DFT results

When ScMo₂Al₄(101) [I4/mmm] (slab thickness = 8.2 Å) is calculated with hybrid DFT (HSE06), the D(E) averaged from about 0.2 eV below to about 0.2 eV above EF is 0.313 states/eV per atom.
When RbCdCrCl₆ [P312] is calculated with DFT (r2SCAN), the calculated largest energy gap near the Fermi level is 2.766 eV and the calculated energy separation between the highest filled and lowest empty states is 2.766 eV.